compound & space group & theory & remark & result \\
\hline
Y2P4O13 & C2221 & r2SCAN & - & C$_{11}$ 154 GPa; C$_{12}$ 21.9 GPa; C$_{13}$ 30.1 GPa; C$_{22}$ 136 GPa; C$_{23}$ 66.7 GPa; C$_{33}$ 162 GPa \\
Hf$_4$ZnInC$_2$ & P-6m2 & r2SCAN & - & C$_{11}$ 290 GPa; C$_{12}$ 79.6 GPa; C$_{13}$ 63.5 GPa; C$_{33}$ 237 GPa; C$_{44}$ 53.4 GPa \\
Fe(SeO$_4$)F & P-1 & r2SCAN+U & - & C$_{44}$ 42.1 GPa; C$_{55}$ 47.0 GPa; C$_{66}$ 16.0 GPa; C$_{14}$ 0.5 GPa; C$_{15}$ -13.0 GPa; C$_{16}$ -17.2 GPa \\
Ba$_2$SrZn$_2$ & Cmmm & r2SCAN & - & C$_{11}$ 31.0 GPa; C$_{12}$ 10.8 GPa; C$_{13}$ 9.0 GPa; C$_{22}$ 10.6 GPa; C$_{23}$ 9.8 GPa; C$_{33}$ 18.9 GPa \\
MnCuAl$_2$ & P4/mmm & r2SCAN & - & C$_{11}$ 206 GPa; C$_{12}$ 57.6 GPa; C$_{13}$ 99.7 GPa; C$_{33}$ 133 GPa; C$_{44}$ 105 GPa; C$_{66}$ 84.3 GPa \\
CaPt$_2$GeSi & P4/nmm & r2SCAN & elastically unstable & C$_{11}$ 174 GPa; C$_{12}$ 68.4 GPa; C$_{13}$ 117 GPa; C$_{33}$ 200 GPa; C$_{44}$ 47.0 GPa; C$_{66}$ -16.0 GPa \\
La$_2$PtAgGe$_4$ & Amm2 & r2SCAN & - & C$_{11}$ 139 GPa; C$_{12}$ 58.5 GPa; C$_{13}$ 79.5 GPa; C$_{22}$ 128 GPa; C$_{23}$ 68.8 GPa; C$_{33}$ 153 GPa \\
Cu$_2$Au$_5$Ga$_2$ & C2/m & r2SCAN & - & C$_{11}$ 163 GPa; C$_{12}$ 92.7 GPa; C$_{13}$ 91.9 GPa; C$_{22}$ 174 GPa; C$_{23}$ 120 GPa; C$_{33}$ 169 GPa \\
CoP$_2$O$_7$ & P-1 & r2SCAN+U & - & C$_{11}$ 201 GPa; C$_{12}$ 43.2 GPa; C$_{13}$ 48.9 GPa; C$_{22}$ 133 GPa; C$_{23}$ 64.2 GPa; C$_{33}$ 127 GPa \\
ScPd$_4$Sb & C2/m & r2SCAN & - & C$_{11}$ 224 GPa; C$_{12}$ 139 GPa; C$_{13}$ 83.8 GPa; C$_{22}$ 191 GPa; C$_{23}$ 123 GPa; C$_{33}$ 231 GPa \\
cadmium phosphinate (Cd(H$_2$PO$_2$)$_2$) & C2/c & r2SCAN+rVV10 & - & C$_{46}$ -1.7 GPa \\
BaSrCaAu$_2$ & C2/m & r2SCAN & - & C$_{11}$ 48.3 GPa; C$_{12}$ 22.9 GPa; C$_{13}$ 17.7 GPa; C$_{22}$ 39.1 GPa; C$_{23}$ 20.6 GPa; C$_{33}$ 42.4 GPa \\
LaNiRhSbP & P4/nmm & r2SCAN & - & C$_{11}$ 189 GPa; C$_{12}$ 95.5 GPa; C$_{13}$ 89.9 GPa; C$_{33}$ 194 GPa; C$_{44}$ 71.9 GPa; C$_{66}$ 55.0 GPa \\
YMg$_5$Pd$_6$ & P2/m & r2SCAN & - & C$_{44}$ 46.7 GPa; C$_{55}$ 4.5 GPa; C$_{66}$ 51.0 GPa; C$_{15}$ -0.4 GPa; C$_{25}$ 0.8 GPa; C$_{35}$ -0.3 GPa \\
Co2Pt3Zn & P4/mmm & r2SCAN & - & C$_{11}$ 411 GPa; C$_{12}$ 91.2 GPa; C$_{13}$ 165 GPa; C$_{33}$ 298 GPa; C$_{44}$ 99.8 GPa; C$_{66}$ 46.2 GPa \\
C$_{16}$H$_{12}$CuN$_4$O$_4$ & C2/c & r2SCAN+rVV10 & - & C$_{46}$ 5.2 GPa \\
bismuth copper oxysulfide (BiCuOS) & P4/nmm & r2SCAN & - & C$_{11}$ 169 GPa; C$_{12}$ 73.4 GPa; C$_{13}$ 67.8 GPa; C$_{33}$ 117 GPa; C$_{44}$ 30.2 GPa; C$_{66}$ 48.7 GPa \\
Ti$_6$VRh$_5$ & Cmmm & r2SCAN & - & C$_{44}$ 60.9 GPa; C$_{55}$ 60.8 GPa; C$_{66}$ 80.2 GPa \\
Rh$_2$AuZn$_3$ & P4/mmm & r2SCAN & - & C$_{11}$ 214 GPa; C$_{12}$ 158 GPa; C$_{13}$ 137 GPa; C$_{33}$ 250 GPa; C$_{44}$ 79.2 GPa; C$_{66}$ 100 GPa \\
CsLa$_2$CuSe$_4$ & Cmcm & r2SCAN+rVV10 & - & C$_{11}$ 83.0 GPa; C$_{12}$ 33.3 GPa; C$_{13}$ 22.6 GPa; C$_{22}$ 66.4 GPa; C$_{23}$ 36.0 GPa; C$_{33}$ 76.7 GPa \\
Ta6VAl & Pm-3 & r2SCAN & - & C$_{11}$ 309 GPa; C$_{12}$ 125 GPa; C$_{44}$ 70.3 GPa \\
Au$_2$SbSe & Cm & r2SCAN & - & C$_{11}$ 28.0 GPa; C$_{12}$ 19.8 GPa; C$_{13}$ 26.3 GPa; C$_{22}$ 94.0 GPa; C$_{23}$ 47.0 GPa; C$_{33}$ 64.3 GPa \\
TiV$_5$ & P-1 & r2SCAN & - & C$_{45}$ -18.4 GPa; C$_{46}$ 1.4 GPa; C$_{56}$ 0.4 GPa \\
Ti$_2$V$_2$C$_3$ & C2/m & r2SCAN & - & C$_{46}$ -12.8 GPa \\